Crystal & Space group & System & Functional & Result \\
\hline
orthorhombic O6 Pb2 Ta1 Y1 & Pmm2, #25 & - & r2SCAN meta-GGA & volume 15.6 Å³ per atom \\
hexagonal Mn1 Mo3 P4 & P-6m2, #187 & at 5 GPa & DFT (PBE) & total magnetic moment per atom 0.05 Bohr magnetons per atom \\
SnSi4C5 & R3m & - & PET-OMat-S (machine-learned potential) & volume 11.6 Å³ per atom \\
ScInN2 & P-3m1 & - & DFT (PBEsol) & formation energy -0.96 eV atom⁻¹ \\